Calculated properties

We ran r²SCAN ΔSCF on HSE06 geometries on a Si atom (bonded to 4 Si at 2.36 to 2.37 Å; 2.5 Å from the defect's centre; 0.7 Å into the Si from the interface) at interstitial H (charge -1; 1.9 Å into the Si from the interface) in a stack of pseudomorphic silicon on Si₀.₇₅Ge₀.₂₅(001) (remark: atoms' shifts narrowly missed their lab check; one small model of the interface; the frozen core made Si's shifts 12% too large in test molecules; includes this model's interface dipole) and found that its Si 2p binding energy shift referenced to the average in the interior of defect-free Si₀.₇₅Ge₀.₂₅ is -0.35 eV. We ran CCSD(T) with measured sublimation enthalpies on the reaction MoO2I2(g) → Mo(s) + I2(g) + O2(g) and found that its enthalpy change of the reaction at 298 K is 4.72 eV. We ran optB86b-vdW on an antiparallel MgBr₂ bilayer undergoing an interlayer translation from the AbC AcB to the AbC BaC registry (bottom-up stacking notation, uppercase anions) (remark: the same calculation in r2SCAN+rVV10 missed its lab check; sensitive to the choice of valence shells) and found that its shear domain wall thickness in the FK model is 3.49 nm. When a Cl atom (bonded to Hf; one of 4 alike) of intact adsorbed HfCl4 on β-Si3N4(0001) with 6.0 Si-H and 6.0 NH per nm² (coverage 0.67 per nm²) is calculated with PBEsol ΔSCF on r²SCAN+rVV10 geometries (remark: its lab check passed, but had no case like this), the Cl 2p3/2 binding energy (referenced to the vacuum level of the adsorbate-free surface, calibrated to one measured line) is 204.37 eV.